With r²SCAN with HSE06 band edges, we obtain for Mg2La on 6H-SiC(000-1) (remark: this method failed its lab check) an n-type barrier height of 2.46 eV and a p-type barrier height of 0.45 eV.
With r²SCAN+rVV10 with HSE06 band edges, we obtain for Pt(111) on CaZrO3(001) (orthorhombic perovskite structure) an n-type barrier height of 2.60 eV.
With r²SCAN+rVV10 with HSE06 band edges, we obtain for 1L-SnS on an IrTe2 electrode (remark: this method failed a lab check: a barrier's change between two contacts, against spectra) an n-type barrier height of 1.401 eV and a p-type barrier height of 0.737 eV.
With r²SCAN+rVV10 with HSE06 band edges, we obtain for P4/mmm MnPt(101) on R-3 CaSnO3(0001) (remark: this method failed a lab check: a barrier's change between two metals on one substrate) an n-type barrier height of 0.22 eV and a p-type barrier height of 4.58 eV.
With r²SCAN with HSE06 band edges, we obtain for ZnTe(001) with a ScIn3 overlayer (remark: this method failed its lab check) an n-type barrier height of 0.66 eV and a p-type barrier height of 1.30 eV.
With r²SCAN+rVV10 with HSE06 band edges, we obtain for YSi(111) [Cmcm] on a ZnS(110) [F-43m] substrate (remark: this method failed a lab check: a barrier's change between two metals on one substrate) an n-type barrier height of 1.20 eV and a p-type barrier height of 2.20 eV.
With r²SCAN+rVV10 with HSE06 band edges, we obtain for TaB2(10-11) [P6/mmm] on a ScNiBi(110) [F-43m] substrate (remark: this method failed a lab check: a barrier's change between two metals on one substrate) an n-type barrier height of 0.18 eV and a p-type barrier height of 0.02 eV.
With r²SCAN+rVV10 with HSE06 band edges, we obtain for LiYF4(101) with a Ni(111) overlayer an n-type barrier height of 4.34 eV.